Computed values

| compound | space group | case | theory | remark | result |
|---|---|---|---|---|---|
| rhombohedral LiTaO$_{3}$ | R3c | LiNbO3-type structure, in tension along [10-11], other stresses relaxed | RPBE | the structure may change to another form before the highest stress; past the first instability in r2SCAN | true tensile stress (at 13.1% tensile strain) 8.88 GPa; true tensile stress (at 13.8% tensile strain) 9.08 GPa; true tensile stress (at 15% tensile strain) 9.30 GPa; true tensile stress (at 16% tensile strain) 9.46 GPa; true tensile stress (at 17.5% tensile strain) 9.24 GPa; true tensile stress (at 20% tensile strain) 8.41 GPa |
| cubic InP | F-43m | in uniaxial strain normal to (111), lateral lattice held | RPBE | - | true tensile stress (at 15% tensile strain) 8.97 GPa; true tensile stress (at 16.5% tensile strain) 8.70 GPa; true tensile stress (at 18% tensile strain) 8.18 GPa |
| cubic Si | Fd-3m | in tension along [210], other stresses relaxed | r²SCAN | - | true tensile stress (at 15% tensile strain) 18.9 GPa; true tensile stress (at 17.5% tensile strain) 20.6 GPa; true tensile stress (at 20% tensile strain) 21.7 GPa; true tensile stress (at 22.5% tensile strain) 21.9 GPa; true tensile stress (at 25% tensile strain) 21.8 GPa |
| rhombohedral GeTe | R3m | polar rhombohedral structure, in tension along [10-10], other stresses relaxed | r²SCAN | past the peak, where the crystal may have given way | true tensile stress (at 2.5% tensile strain) 1.04 GPa |
| trigonal SiO$_{2}$ | P3$_{1}$21 | α-quartz structure, in tension along [10-1-1], other stresses relaxed | GGA-PBEsol | the indices depend on the axes' setting, which may be turned 180° about c from the usual one | true tensile stress (at 1% tensile strain) 1.11 GPa; true tensile stress (at 2.5% tensile strain) 2.72 GPa; true tensile stress (at 3.1% tensile strain) 3.32 GPa; true tensile stress (at 3.8% tensile strain) 3.65 GPa; true tensile stress (at 4.1% tensile strain) 3.83 GPa; true tensile stress (at 4.4% tensile strain) 3.71 GPa |
| AlN | P63mc | ordered alloy with B on 1 of 4 Al sites, wurtzite structure, neutral Al3BN4 cell of symmetry P3m1, B fills whole (0001) planes, in tension along [0001], other stresses relaxed | RPBE | - | true tensile stress (at 1% tensile strain) 4.25 GPa; true tensile stress (at 2.5% tensile strain) 10.6 GPa; true tensile stress (at 5% tensile strain) 20.8 GPa; true tensile stress (at 7.5% tensile strain) 29.9 GPa; true tensile stress (at 10% tensile strain) 37.3 GPa; true tensile stress (at 12.5% tensile strain) 42.4 GPa |
| cubic Cu | Fm-3m | in uniaxial strain normal to (100), lateral lattice held | GGA-PBEsol | - | true tensile stress (at 1.2% tensile strain) 2.42 GPa; true tensile stress (at 3% tensile strain) 5.78 GPa; true tensile stress (at 6% tensile strain) 10.7 GPa; true tensile stress (at 9% tensile strain) 14.9 GPa; true tensile stress (at 12% tensile strain) 18.4 GPa; true tensile stress (at 15% tensile strain) 21.2 GPa |
| Ir | Fm-3m | under a constant hydrostatic tension of 2 GPa, in tension along [100], other stresses relaxed, stress and strain counted from the hydrostatic state | r²SCAN | past the first instability in r2SCAN | true tensile stress (at 27.5% tensile strain) 49.5 GPa; true tensile stress (at 30% tensile strain) 48.5 GPa |
| GaN | P6$_{3}$mc | ordered substitutional alloy with Sc occupying 1/6 of the Ga sites, wurtzite structure, neutral Ga5ScN6 cell of symmetry P31m, in tension along [0001], other stresses relaxed | RPBE | - | true tensile stress (at 1% tensile strain) 2.38 GPa; true tensile stress (at 2.5% tensile strain) 5.94 GPa; true tensile stress (at 5% tensile strain) 11.7 GPa; true tensile stress (at 7.5% tensile strain) 16.9 GPa; true tensile stress (at 10% tensile strain) 21.0 GPa; true tensile stress (at 12.5% tensile strain) 22.9 GPa |
| monoclinic Ga$_{2}$O$_{3}$ | C2/m | β-gallia-type structure, axes b < c < a, β = 104°, in uniaxial strain normal to (100), lateral lattice held | RPBE | past the first instability in r2SCAN | true tensile stress (at 9% tensile strain) 7.43 GPa |
| GaP | F-43m | in tension along [100], other stresses relaxed | r²SCAN | - | true tensile stress (at 15% tensile strain) 17.2 GPa; true tensile stress (at 17.5% tensile strain) 19.9 GPa; true tensile stress (at 20% tensile strain) 22.2 GPa; true tensile stress (at 22.5% tensile strain) 24.3 GPa; true tensile stress (at 25% tensile strain) 26.0 GPa; true tensile stress (at 27.5% tensile strain) 27.2 GPa |
| CoSi2 | Fm-3m | fluorite-type structure, under a constant hydrostatic pressure of 8 GPa, in tension along [111], other stresses relaxed, stress and strain counted from the hydrostatic state | GGA-PBEsol | - | true tensile stress (at 10% tensile strain) 15.0 GPa; true tensile stress (at 12.5% tensile strain) 19.1 GPa; true tensile stress (at 15% tensile strain) 24.0 GPa; true tensile stress (at 17.5% tensile strain) 28.3 GPa; true tensile stress (at 20% tensile strain) 32.0 GPa; true tensile stress (at 22.5% tensile strain) 35.0 GPa |
| NiAl | Pm-3m | under a constant hydrostatic tension of 2 GPa, in tension along [111], other stresses relaxed, stress and strain counted from the hydrostatic state | r²SCAN | past the first instability in r2SCAN | true tensile stress (at 27.5% tensile strain) 24.4 GPa; true tensile stress (at 30% tensile strain) 24.0 GPa |
| cubic CdTe | F-43m | in tension along [110], other stresses relaxed | GGA-PBEsol | - | true tensile stress (at 1% tensile strain) 0.40 GPa; true tensile stress (at 2.5% tensile strain) 0.97 GPa; true tensile stress (at 5% tensile strain) 1.86 GPa; true tensile stress (at 7.5% tensile strain) 2.68 GPa; true tensile stress (at 10% tensile strain) 3.39 GPa; true tensile stress (at 12.5% tensile strain) 3.98 GPa |
| cubic GaAs | F-43m | under a constant hydrostatic pressure of 8 GPa, in tension along [111], other stresses relaxed, stress and strain counted from the hydrostatic state | RPBE | - | true tensile stress (at 15% tensile strain) 17.0 GPa; true tensile stress (at 17.5% tensile strain) 18.2 GPa; true tensile stress (at 20% tensile strain) 18.7 GPa; true tensile stress (at 21.3% tensile strain) 18.8 GPa; true tensile stress (at 22.5% tensile strain) 18.7 GPa; true tensile stress (at 23.8% tensile strain) 18.5 GPa |
| RuSi | Pm-3m | in tension along [110], other stresses relaxed | r²SCAN | - | true tensile stress (at 1% tensile strain) 2.37 GPa; true tensile stress (at 2.5% tensile strain) 6.18 GPa; true tensile stress (at 5% tensile strain) 12.5 GPa |